At the r²SCAN+rVV10//rev-vdW-DF2 level, C-precovered Mo(110) (10.7 C per nm²) with adsorbed MoF (1.12 nm² cell) (remark: the same calculation in rev-vdW-DF2 missed its lab check on clean surfaces; the surface itself rearranges; the layer rearranges into a lower form than its reference; the layer has a lower arrangement that the search missed; may include a further rebuilding of the surface) shows a ΔEf (vs. Mo(s), HF(g), H₂(g)) of -2.02 eV and a change in E_ads with respect to the pristine surface (positive = less strongly bound) of -1.60 eV.
According to r²SCAN, substitutional Cl at the O site in a-InGaZnO with In:Ga:Zn = 1:1:2 (mean over sites, Fermi level at the conduction band minimum, against ½Cl2 and ½O2) (remark: a learned potential made the glass; not checked against measurements; some of its traps are shallow in r2SCAN, and may ionise in a larger cell) has a formation energy in charge state -1 of 3.22 eV.